Calculated properties

Calculations on cubic Hf6ZrTiN2 (space group Fm-3m, cubic) with r2SCAN+D3(BJ) yield a formation enthalpy of -0.78 eV per atom.

Calculations on orthorhombic Pb5Sn3S8 (space group Pmm2, orthorhombic) with PET-OMat-S (machine-learned potential) yield a formation enthalpy of -0.50 eV per atom.

Calculations on triclinic MgBi4O8 (space group P-1, triclinic) with DFT (r2SCAN) yield a formation enthalpy of -1.38 eV per atom.

With DFT (PBEsol), we obtain for hexagonal CoCuSn2 (space group P-6m2, hexagonal) a formation enthalpy of -0.06 eV per atom.

With DFT (PBEsol), we obtain for hexagonal Sc3RhNi2Sn3 (space group P-62m, hexagonal) a formation enthalpy of -0.77 eV per atom.

Calculations on monoclinic Ge5Si (space group P21/m, monoclinic) with SCAN (remark: doubtful: it includes the strain energy of another functional's geometry) yield a formation enthalpy of 0.01 eV per atom.

With DFT (r2SCAN), we obtain for tetragonal Hf3ZrTi4Pd4 (space group I4mm, tetragonal) a formation enthalpy of -0.48 eV per atom.

Calculations on rhombohedral Pb3Sn2Se2Te3 (space group R3m, rhombohedral) with DFT (r2SCAN) yield a formation enthalpy of -0.47 eV per atom.

Calculations on monoclinic Sr6Te3S2Se (space group C2, monoclinic) with DFT (LDA) (remark: doubtful: it includes the strain energy of another functional's geometry) yield a formation enthalpy of -2.08 eV per atom.

With DFT (r2SCAN), we obtain for SrAu3Sn3 (space group Pmmn) a formation enthalpy of -0.43 eV per atom.

With DFT (r2SCAN), we obtain for hexagonal ordered Mg0.25Cd0.75B2 (space group P6/mmm, hexagonal) a formation enthalpy of 0.35 eV per atom.

With MS0, we obtain for cubic MgIrNiGa (space group F-43m, cubic) (remark: doubtful: it includes the strain energy of another functional's geometry) a formation enthalpy of -0.40 eV per atom.